First-principles data

Formula	Case	Functional	Remark	Result
bare TiN(100)	reaction Ru(tmm)(CO)3 → Ru(tmm)(CO)2* + CO* (Ru(tmm)(CO)3 = tricarbonyl(trimethylenemethane)ruthenium) at a full inhibitor layer of octylphosphonic acid (bound by OctPO3H2 → PC8H18O3* + ½ H2; 5.0 per nm²), less one molecule per cell,, 1.78 nm² cell, gas at 10 Pa	transition-state theory on optB88-vdW//r²SCAN+rVV10	not checked against measurements; from a constrained structure, not a true saddle; its electronic state is in doubt; with estimated vibrations	Arrhenius activation energy of the reaction from the adsorbed state at 250 °C 3.46 eV; log10 of the surface reaction rate constant relative to the adsorbed state, k in s⁻¹, T = 250 °C -22.0
amorphous HfO2 with 6.7 OH per nm²	reaction O-H* + HfCl4 → O-HfCl3* + HCl at a full inhibitor layer of benzoic acid (bound by PhCOOH + OH* → C7H5O2* + H2O; 5.0 per nm²), less one molecule per cell,, 1.19 nm² cell	HSE06-D3(BJ)//r²SCAN+rVV10	not checked against measurements; a higher saddle may lie on the way; a surface atom is drawn up, over an unknown barrier; an unconfirmed saddle; one patch of a glass that a learned potential made; the inhibitors move aside, over an unknown barrier	transition-state energy relative to the separated reactants 0.20 eV; activation energy from the adsorbed state 0.86 eV; transition-state energy difference between the inhibited and uninhibited surfaces (inhibited − uninhibited, each at its best site) 1.96 eV
bare Ru(0001)	reaction C2H5S* + H2 → C2H6S + H* at a full inhibitor layer of diethyl sulfide (bound by Et2S → C2H5S* + C2H5*; 2.5 per nm²), 1.57 nm² cell	r²SCAN+rVV10	this method missed its lab check on layers' densities and losses; a bond of the adsorbed molecule is much longer than in the gas; the reference surface relaxed to a lower form	activation energy from the adsorbed state 1.42 eV
clean W(110) surface	HfCl4 adsorbed on a full inhibitor layer of (dimethylamino)dimethyl(3,3,3-trifluoropropyl)silane (bound by SiMe2(C2H4CF3)(NMe2) → SiC6H13NF3* + CH3*; 1.3 per nm²), 1.48 nm² cell	transition-state theory on optB88-vdW//r²SCAN+rVV10	not checked against measurements; the inhibitors move aside, over an unknown barrier; with estimated vibrations	activation energy of non-dissociative desorption at 250 °C (Arrhenius) 1.56 eV; log10 of the molecular desorption rate constant in s⁻¹ at 150 °C -0.3; log10 of the molecular desorption rate constant in s⁻¹ at 250 °C 3.3; log10 of the molecular desorption rate constant in s⁻¹ at 350 °C 5.7
amorphous SiO2 with 4.1 OH/nm²	reaction [C2H3O2]* + Mo(MeCp)(CO)2(NO) → [C2H3O2]Mo(MeCp)(CO)(NO)* + CO (Mo(MeCp)(CO)2(NO) = dicarbonyl(methylcyclopentadienyl)(nitrosyl)molybdenum) at a full inhibitor layer of acetic acid (bound by AcOH + OH* → C2H3O2* + H2O; 3.4 per nm²), less one molecule per cell,, 1.45 nm² cell, gas at 10 Pa	transition-state theory on optB88-vdW//r²SCAN+rVV10	not checked against measurements; from a constrained structure, not a true saddle; one patch of a glass that a learned potential made; the slab has a lower form; with estimated vibrations	Arrhenius activation energy of the reaction from the adsorbed state at 250 °C 1.51 eV; log10 of the surface reaction rate constant relative to the adsorbed state, k in s⁻¹, T = 250 °C -2.0; log10 of the reverse rate constant in s⁻¹ at 250 °C 12.6; log10 of the reaction probability per impingement at T = 250 °C -11.9
clean Cu(111) surface	reaction [C2H2N3]* + Ru(tmm)(CO)3 → [C2H2N3]Ru(tmm)(CO)2* + CO (Ru(tmm)(CO)3 = tricarbonyl(trimethylenemethane)ruthenium) at a full inhibitor layer of 1,2,4-triazole (bound by triazole → C2H2N3* + ½ H2; 5.4 per nm²), 1.48 nm² cell	rev-vdW-DF2//r²SCAN+rVV10	not checked against measurements	reaction energy from the separated reactants to the adsorbed products 0.25 eV; overall reaction energy, separated reactants to separated products 0.49 eV